Computed values

formula & system & functional & remark & initial-state Ga 1s core-level binding energy shift relative to the Ga average in the defect-free film [eV] & Ga 1s binding energy shift without final-state effects, relative to the same atom in the absence of the defect [eV] \\
\hline
non-crystalline InGaZnO$_4$ & Ga atom (bonded to 4 O; 3.16 Å from the defect) at an O vacancy (charge +2; the missing O was bonded to 1 In, 1 Ga and 1 Zn; nearest metals Ga at 2.3 Å, In at 2.5 Å, Zn at 2.7 Å, Ga at 2.7 Å and Ga at 3.2 Å) & r²SCAN & not checked against measurements; a learned potential made the glass; without the cell's charged background, about 0.2 eV higher per unit of positive charge; with the core hole its sign may differ & 0.08 & 0.14 \\